DFT results

Compound  Space group  Theory  Result
MgIn2  Cmmm  AM05  formation energy -0.03 eV/atom
trigonal Zn4Be4S7Se  No. 156  DFT (PBEsol)  static dielectric constant 8.2